First-principles data

[optB86b-vdW] ZrSc5Ru8In2 (P2/m, No. 10): average DOS within approximately ±0.4 eV of the Fermi level = 0.830 states/eV per atom